Computed values

1. SbFeO2F2 [C2/c]: DFT (LDA) magnetic moment 0.0 Bohr magnetons per atom
2. VOCl [Pmmn], +2.25% biaxial strain in the (001) plane: rev-vdW-DF2 magnetic moment 0.7 Bohr magnetons per atom
3. tetragonal Eu2InSi2 [P4/mbm, tetragonal]: PBE+U magnetic moment 0.0 Bohr magnetons per atom
4. tetragonal EuHfO2Cl2 [P4mm, tetragonal]: DFT-PBEsol magnetic moment 1.1 Bohr magnetons per atom